[r²SCAN] AgNbRb2S4(012) slab (Fddd): surface energy γ = 0.2 J/m2